First-principles data

According to DFT-r2SCAN, a neutral Pt vacancy (site 2 of 5) in NbMnPt14 (P4/mmm) (32-atom cell) (remark: doubtful) has a M_tot per cell of 9.198 μ_B.
At the rVV10 level, an In(Sn) center (next to 3 Br and 3 I) in Sn3Br2I4 (P-3m1) (1-in-12 replacement) (remark: doubtful: the moment doesn't fit the electron count, so bands are partly filled on this k-mesh) shows a M_tot per cell of 0.556 μ_B and a maximum site-projected spin moment of 0.169 μ_B.
According to HSE12s, a Sb(S) center (site 4 of 8) in VMo2WS8 (P3m1) (1-in-24 replacement) has a M_tot per cell of 3.88 μ_B and a maximum site-projected spin moment of 1.423 μ_B.
According to DFT (LDA), a Ge(O) center (site 2 of 3) in theta-Al2O3 (1-in-36 replacement) has a M_tot per cell of 2 μ_B and a maximum site-projected spin moment of 1.306 μ_B.
At the r2SCAN+rVV10 level, N substituting for O in K2H2MnOF5 (P21/m) (1 in 4) (remark: not the ground state) shows a M_tot per cell of 17 μ_B and a maximum site-projected spin moment of 3.430 μ_B.
At the rVV10 level, a Ge(P) center (site 1 of 2) in Sn2Mg2P3As (C2) (1-in-12 replacement) (remark: doubtful: the moment doesn't fit the electron count, so bands are partly filled on this k-mesh) shows a M_tot per cell of 0.889 μ_B and a maximum site-projected spin moment of 0.214 μ_B.
At the HSE06+D3(BJ) level, a neutral Se vacancy (site 8 of 8) in ZrTiSn2Se8 (P3m1) (48-atom cell) (remark: doubtful: the moment doesn't fit the electron count, so bands are partly filled on this k-mesh) shows a M_tot per cell of 1.5 μ_B and a maximum site-projected spin moment of 0.193 μ_B.
At the DFT-r2SCAN level, O substituting for F (2-fold site) in Zn2SiF8 (C2/m) (1 in 24) shows a M_tot per cell of 1 μ_B and a maximum site-projected spin moment of 0.501 μ_B.
At the PBEsol+SOC level, a W(Co) center in AlCoMn2 (F-43m) (with 25% tungsten) (remark: doubtful: the moment doesn't fit the electron count, so bands are partly filled on this k-mesh) shows a M_tot per cell of 24.26 μ_B, a maximum site-projected spin moment of 3.003 μ_B and a highest atom-resolved orbital moment m_L in absolute value of 0.075 μ_B.
According to DFT-PBEsol, an Ir(Ca) center (10-fold site) in Ca3SiO (Imma) (1-in-18 replacement) (remark: doubtful) has a M_tot per cell of 0.209 μ_B and a maximum site-projected spin moment of 0.053 μ_B.
According to r2SCAN+rVV10, a Mn(Ni) center in NiMgO2 (Pmmm) (1-in-8 replacement) has a M_tot per cell of 3 μ_B and a maximum site-projected spin moment of 4.176 μ_B.
According to DFT-r2SCAN, a neutral V(Cs) center (next to 7 Au) in AgAu3Cs4 (Pmm2) (32 atoms per supercell) (remark: doubtful) has a M_tot per cell of 0.265 μ_B and a maximum site-projected spin moment of 0.015 μ_B.